DFT results

formula  space group  theory  atomic volume [Å³ per atom]
CrLiTe₂  P3̄m1  PET-OMat-S (machine-learned potential)  23